formula & symmetry & system & functional & remark & net magnetization [μB per atom] \\
\hline
PuRh$_2$Si$_2$ & I4/mmm & - & PBEsol+SOC & not the ground state & 0.95 \\
Mn$_3$Si & Pm-3n & FM & DFT (r2SCAN) & - & 1.13 \\
Co$_2$NiCu & P2$_1$/m & under uniaxial strain of -1.5% in the [100] direction & DFT (PBEsol) & - & 0.93 \\
AuCuFe$_2$O$_4$ & P-6m2 & ε$_{biax}$ = +2.4% in the (0001) plane & DFT (r2SCAN) & - & 1.25 \\
UOsGa$_5$ & P4/mmm & ε$_{biax}$ = +1% in the (100) plane & DFT (PBEsol) & - & 0.00 \\
Ba2LuRuO6 & Fm-3m & started as R-3 & DFT (r2SCAN) & not the ground state & 0.30 \\
Fe$_6$GaTl & P4/mmm & - & optB86b-vdW & - & 1.75 \\
MnZnS2 & P3m1 & spins alternating (10-10) planes & DFT (LDA) & - & 0.00 \\